Calculated properties

With r2SCAN meta-GGA, we obtain for Rb3CdH5 (I4/mcm, no. 140) (keeping the Cs3CdH5 lattice) a mean nearest-neighbour distance of 2.404 Å and an average first-shell bond length around the Rb site of 3.288 Å.